Simulation summary

At the r2SCAN+rVV10 level, WCl₅ on H-terminated Si₀.₅Ge₀.₅(100)-(2×1), with one H per dimer atom (coverage 0.82 per nm², intact) (remark: one random arrangement of the alloy) shows a length of the shortest adsorbate-to-surface W-H bond of 1.90 angstrom and a largest change in tungsten-chlorine bond length on adsorption of 0.053 angstrom.